Simulation summary

* In3TaO7 [C222_1]: HSE06 calculated E_g (direct) 2.84 eV, bandgap calculated with spin–orbit coupling (SOC) 2.78 eV, density ρ 7.72 g/cc, formation energy ΔE_cp relative to the most competing phases 123 meV/atom